First-principles data

PdTe2O5 (space group C2/c), (100) surface, ending in Te over 2 O | r²SCAN+rVV10 | filled surface states above valence top 0.14 eV | tensile surface stress averaged over directions 0.1 N/m